Calculated properties

formula  symmetry  theory  surface energy [J/m²]
CuSbI(0001) surface  R-3m, no. 166  r2SCAN+rVV10  0.1
ThOI₂(0001) surface  P6₃/mmc, no. 194  r2SCAN+rVV10  0.1
Re₄Os₄Ge₁₃(21-1) surface  C2/c, no. 15  r²SCAN  1.7
ScIrAl(010) surface  Cmcm, no. 63  r²SCAN  1.7